Compound  Symmetry  System  Theory  Substitution energy [eV]
tetragonal calcium silver oxide (CaAg2O4)  I41/a, No. 88  Ag-site Cu, 1 out of 8  DFT-HSE06  -1.36